Task: estimate the RPBE result for BePbF4 (Pnma) (remark: doubtful).
Answer: hole mass (harmonic mean over directions) 2.146 m_e

Q: What does PBE+D3 give for silicon carbide (P3m1)?
A: The hole mass (harmonic mean over directions) is 0.573 m_e.
Measurements on SiC (6H, P63mc) find a hole mass of 1 m_e (single overall value).

Q: What does r2SCAN give for strontium niobium oxide (Sr$_4$Nb$_2$O$_9$) (P$\bar{3}$m1) (remark: doubtful)?
A: The hole mass (harmonic mean over directions) is 1.886 m_e.

Task: estimate the GLLB-SC result for Ge$_3$Hf$_3$N$_8$ (P$\bar{6}$).
Answer: hole mass (harmonic mean over directions) 1.927 m_e

Task: estimate the r2SCAN result for LaOCl (P4/nmm) (remark: doubtful).
Answer: hole mass (harmonic mean over directions) 1.560 m_e

Task: estimate the PBE result for indium gallium phosphide (InGaP$_2$) (P3m1) (at 6 gigapascals).
Answer: hole mass (harmonic mean over directions) 0.241 m_e

Q: What does r2SCAN give for GeO$_8$Si$_2$Sn (Cmm2)?
A: The hole mass (harmonic mean over directions) is 1.394 m_e.

Q: What does PBEsol give for gallium aluminum nitride (GaAlN$_2$) (P3m1)?
A: The hole mass (harmonic mean over directions) is 0.651 m_e.

Task: estimate the PBE result for scandium gallium aluminum nitride (ScGa$_2$AlN$_4$) (Cmm2).
Answer: hole mass (harmonic mean over directions) 0.447 m_e and energy relative to the P4mm order -13.33 meV/atom

Task: estimate the PBEsol result for yttrium tantalate (P$\bar{4}$m2).
Answer: hole mass (harmonic mean over directions) 1.370 m_e

Q: What does PBE give for PZT 50/50 (P4/mmm)?
A: The hole mass (harmonic mean over directions) is 0.439 m_e.

Task: estimate the PBE+D3(BJ) result for Ga$_7$InSe$_5$Te$_3$ (P3m1) (remark: doubtful: the gap is so narrow that the bands may be inverted).
Answer: hole mass (harmonic mean over directions) 0.108 m_e

Q: What does LDA give for sodium magnesium selenide (Na$_2$MgSe$_2$) (Ibam) (ε_[001] = +2.4%, uniaxial)?
A: The hole mass (harmonic mean over directions) is 0.529 m_e, the energy relative to the unstrained cell is 1.454 meV/atom and the uniaxial stress, positive in tension is 0.792 GPa.

Task: estimate the PBE+D3(BJ) result for Mo$_4$SSe$_7$ (Cm).
Answer: hole mass (harmonic mean over directions) 0.899 m_e

Task: estimate the PBEsol result for Ge3Si3N8 (P-6) (-1.6% biaxial strain in the (0001) plane) (remark: doubtful).
Answer: hole mass (harmonic mean over directions) 1.345 m_e

Task: estimate the PBE result for K2AgTaS4 (Fddd).
Answer: hole mass (harmonic mean over directions) 1.476 m_e

Q: What does PBE give for cesium tin sulfide (Cs$_4$SnS$_4$) (P$\bar{4}$3m) (remark: doubtful)?
A: The hole mass (harmonic mean over directions) is 3.316 m_e.

Q: What does PBE give for Al$_3$AsSb$_2$ (P3m1) (-3% (10$\bar{1}$0) biaxial strain, out-of-plane dimension fixed)?
A: The hole mass (harmonic mean over directions) is 0.213 m_e.

Task: estimate the LDA result for sodium lanthanum tin oxide (Na$_2$La$_2$Sn$_3$O$_{10}$) (I4/mmm) (remark: doubtful).
Answer: hole mass (harmonic mean over directions) 2.248 m_e

Task: estimate the GLLB-SC result for gallium aluminum arsenide (Ga$_4$AlAs$_5$) (Cm) (ε_[010] = +2%, uniaxial).
Answer: hole mass (harmonic mean over directions) 0.103 m_e

Task: estimate the PBEsol result for 2H-YCuO2 (P63/mmc) (at 3 GPa) (remark: doubtful).
Answer: hole mass (harmonic mean over directions) 1.646 m_e

Q: What does SCAN give for zinc indium selenide (Aem2) (+2.4% isotropic strain within the (001) plane)?
A: The hole mass (harmonic mean over directions) is 0.357 m_e.

Q: What does mBJ give for HfO$_8$SiTi$_2$ (C2/m) (+2% isotropic strain within the (001) plane)?
A: The hole mass (harmonic mean over directions) is 2.638 m_e.

Q: What does PBEsol give for cadmium indium scandium oxide (Cd$_3$InScO$_6$) (R3m) (at 10 gigapascals)?
A: The hole mass (harmonic mean over directions) is 1.152 m_e.

Q: What does rev-vdW-DF2 give for WMoO6 (P21/m) (+0.75% biaxial strain in the (001) plane)?
A: The hole mass (harmonic mean over directions) is 1.769 m_e, the energy relative to the unstrained cell is 1.229 meV/atom and the mean in-plane stress, positive in tension is 2.163 GPa.

Q: What does PBEsol give for IGZO (R3m) (+2% isotropic strain within the (0001) plane) (remark: doubtful)?
A: The hole mass (harmonic mean over directions) is 1.001 m_e.

Task: estimate the RPBE result for Ge$_5$N$_8$Si (Pm) (+1.6% isotropic strain within the (001) plane).
Answer: hole mass (harmonic mean over directions) 1.579 m_e

Q: What does SCAN give for potassium platinum carbide (K$_2$PtC$_2$) (P$\bar{3}$m1) (remark: doubtful)?
A: The hole mass (harmonic mean over directions) is 0.415 m_e.

Q: What does PBEsol give for cubic perovskite potassium tantalum oxide (+2.4% (111) biaxial strain, out-of-plane dimension fixed) (remark: doubtful)?
A: The hole mass (harmonic mean over directions) is 1.512 m_e.

Q: What does LDA give for lead mercury sulfide (PbHgS$_2$) (R3m)?
A: The hole mass (harmonic mean over directions) is 0.856 m_e.

Task: estimate the PBE result for C$_2$ISc$_3$ (P$\bar{3}$m1) (remark: doubtful: the gap is so narrow that the bands may be inverted).
Answer: hole mass (harmonic mean over directions) 0.363 m_e

Q: What does LDA give for a 2D sheet of SSb$_8$Se$_6$Te$_5$ (isotropic in-plane strain of +1%)?
A: The hole mass (harmonic mean over directions) is 0.253 m_e, the energy relative to the unstrained cell is 0.969 meV/atom and the mean in-plane stress, positive in tension is 0.751 N/m.